With r²SCAN molecular dynamics, we obtain for one impact of a neutral 14.3 eV Xe atom on pristine platinum (111) surface (polar angle of incidence 45°, impact parameters of 1.63 Å and 1.95 Å with respect to two first-layer Pt atoms, surface temperature 0 K) (remark: not checked against measurements; one trajectory, not a mean) a kinetic energy of the scattered Xe of 6.46 eV, a percentage of initial kinetic energy retained by the reflected xenon of 45.1 %, an exit angle of the scattered Xe from the surface normal of 40 deg and a deflection angle of the reflected Xe from its incoming direction of 95 deg.